Computed values

Ba2CaB6O12 (R-3m) by r2SCAN meta-GGA => ΔH<sub>f</sub> -2.88 eV per atom
silicon monophosphide (SiP) (P6<sub>3</sub>/mmc) by r2SCAN+rVV10 => ΔH<sub>f</sub> -0.17 eV per atom [expt.: SiP (Cmc21): formation enthalpy = -62 kJ/mol (298 K, relative to white phosphorus)]
barium tritelluride (BaTe<sub>3</sub>) (P-42<sub>1</sub>m) by r2SCAN+rVV10 => shear modulus μ 20 GPa, Young modulus 49 GPa
fcc chromium(II) hydride, no spin by DFT (PBE) => volume per atom 5.7 Å³/atom
ferrous sulphate (FeSO<sub>4</sub>) (P4<sub>2</sub>/mmc) by r2SCAN+U => ΔH<sub>f</sub> -1.48 eV per atom [expt.: FeSO4 (phase not stated): formation enthalpy = -928.4 kJ/mol (298 K)]
holmium scandium oxide (Ho<sub>4</sub>Sc<sub>2</sub>O<sub>9</sub>) (C2/m) by r2SCAN meta-GGA (remark: 4f moments left out) => magnetic moment per atom 0.00 μ_B/atom
perovskite manganese metagermanate by r2SCAN meta-GGA => ΔH<sub>f</sub> -1.82 eV per atom
alpha-trilithium nitride by DFT (PBE) => density 1.31 g/cm3, E<sub>hull</sub> (compound itself excluded from the hull) -331 meV/atom, E<sub>coh</sub> per atom 2.90 eV per atom [expt.: density = 1.3 g/cm³]
YAuBi (Pnma) by r2SCAN meta-GGA => volume per atom 25.8 Å³/atom
intermetallic YTa<sub>2</sub>Os<sub>3</sub> (P4mm) by r2SCAN meta-GGA => volume per atom 17.4 Å³/atom
barium titanium phosphide (Ba<sub>4</sub>TiP<sub>4</sub>) (P-43n) by r2SCAN meta-GGA => ΔH<sub>f</sub> -1.32 eV per atom
beta-lithium metatitanate by GW (G0W0@r2SCAN) => computed band gap 5.34 eV
intermetallic TiFeRu<sub>4</sub>Al<sub>2</sub> (I4<sub>1</sub>/amd) by r2SCAN meta-GGA => max. atomic moment 2.89 μB, net magnetization 0.00 T, modulus of the electron spin polarization P(E<sub>F</sub>) 0.0 %, energy advantage of parallel spin alignment over the best alternative arrangement -63 meV per magnetic atom
Tl2Be3S4 (Ibam) by HSE06 hybrid DFT => computed band gap 1.82 eV
AgF4 (P21/c) by DFT (PBE) => computed band gap 0.00 eV
Cs<sub>3</sub>Fe<sub>4</sub>O<sub>7</sub>(OH)·H<sub>2</sub>O (P1) by DFT (PBE) => magnetic moment per atom 0.00 μ_B/atom
cesium samarium oxide (Cs<sub>2</sub>Sm<sub>4</sub>O<sub>7</sub>) (R32) by r2SCAN meta-GGA => ΔH<sub>f</sub> -2.90 eV per atom
cesium europium magnesium telluride (Cs<sub>2</sub>EuMg<sub>2</sub>Te<sub>4</sub>) (Ima2) by DFT (PBE) => density 4.21 g/cm3, E<sub>hull</sub> (compound itself excluded from the hull) -2 meV/atom, E<sub>coh</sub> per atom 2.91 eV per atom
Co2V3O8 (R-3) by r2SCAN+U => computed smallest direct band-gap energy E<sub>g</sub>,dir 1.30 eV
SrBiO<sub>2</sub>Br (P2<sub>1</sub>/m) by DFT (PBE) => density 5.67 g/cm3, E<sub>coh</sub> per atom 4.29 eV per atom
CoTeO3 (Pnma) by r2SCAN+U+rVV10 => magnetic moment per atom 0.00 μ_B/atom
MgCo2P2 (I4/mmm) by r2SCAN meta-GGA => magnetic moment per atom 0.21 μ_B/atom
EuTiO<sub>3</sub>Cl (C2/m) by r2SCAN meta-GGA => ΔH<sub>f</sub> -3.12 eV per atom
Cs5GdO4 (P42/n) by DFT (PBE) => density 3.99 g/cm3, E<sub>hull</sub> (compound itself excluded from the hull) 47 meV/atom, E<sub>coh</sub> per atom 3.55 eV per atom
CsHfO2F (Pmma) by r2SCAN+rVV10 => density 7.77 g/cm3, E<sub>hull</sub> (compound itself excluded from the hull) 134 meV/atom, E<sub>coh</sub> per atom 6.16 eV per atom
NbNiIr (Imm2) by r2SCAN meta-GGA => volume per atom 14.2 Å³/atom
K2FeTcO6 (Fm-3m) by r2SCAN+U => volume per atom 12.0 Å³/atom
intermetallic Y<sub>2</sub>Ni<sub>17</sub> (R-3m) by r2SCAN with spin-orbit coupling in second variation => r2SCAN magnetic anisotropy constant K 0.40 MJ/m³, magnetocrystalline anisotropy energy per magnetic atom (r2SCAN) 0.035 meV, orbital magnetic moment of the most magnetic atom (r2SCAN) 0.051 μB
NaMoO<sub>2</sub>(IO<sub>4</sub>) (P2<sub>1</sub>2<sub>1</sub>2) by r2SCAN+rVV10 => ΔH<sub>f</sub> -1.47 eV per atom
thallium silver selenide (TlAgSe) (F-43m) by HSE06 hybrid DFT => computed band gap 0.48 eV
barium gallium tin hydride (Ba<sub>2</sub>GaSn<sub>3</sub>H) (P3m1) by HSE06 hybrid DFT => computed smallest direct band-gap energy E<sub>g</sub>,dir 0.30 eV
Fr2NaAcCl6 (Fm-3m) by HSE06 hybrid DFT => volume per atom 36.2 Å³/atom